DFT results

When a surface In atom (bonded to 5 O, and to O of the adsorbate; 0.9 Å below the adsorbate-free surface's top heavy atom; one of 2 alike) beside reacted HCOOH (split into CHO2 (on In) and H (on O)) on bare bixbyite In2O3(111) (coverage 0.56 per nm²) is calculated with PBEsol ΔSCF on r2SCAN+rVV10 geometries (remark: its calibration, in a metal, may not carry over; other products may be lower), the In 3d5/2 core-level binding energy (CLBE, from the surface's pre-adsorption vacuum level, aligned to one measured peak) is 449.50 eV.
We ran PBEsol ΔSCF on r2SCAN+rVV10 geometries on an In atom (in C2H6In; bonded to 2 C, and to 2 O of the surface) of the adsorbed product of the step InMe3 → InMe2* + Me* on Mo(110) surface with a 1/2 ML (2×1) oxygen overlayer in threefold sites (adsorbed at an areal density of 0.89/nm²) (remark: its lab check passed, but had no case like this; its calibration, in a metal, may not carry over; the product may have lower forms) and found that its In 3d5/2 binding energy (referenced to the Fermi level, calibrated to one measured line) is 445.08 eV.
When an In atom (in CH3In; bonded to C, and to 2 Ti of the surface) of the adsorbed product of the step InMe2* → InMe* + Me* (earlier: InMe3 dissociates at its bond to Me) on clean (100) surface of TiN (adsorbed at an areal density of 0.86/nm²) is calculated with PBEsol ΔSCF on r2SCAN+rVV10 geometries (remark: its lab check passed, but had no case like this; the program warned about the relaxation's electronic state; its calibration, in a metal, may not carry over; the product may have lower forms), the In 3d5/2 binding energy (referenced to the Fermi level, calibrated to one measured line) is 444.47 eV.
We ran PBEsol ΔSCF on r2SCAN+rVV10 geometries on a surface In atom (bonded to 3 P, and to O of the adsorbate; 0.5 Å below the adsorbate-free surface's top heavy atom) beside intact adsorbed HCOOH on clean (110) surface of InP (adsorbed at an areal density of 0.68/nm²) (remark: its lab check passed, but had no case like this; its calibration, in a metal, may not carry over) and found that its In 3d5/2 core-level binding energy (CLBE, from the surface's pre-adsorption vacuum level, aligned to one measured peak) is 449.25 eV.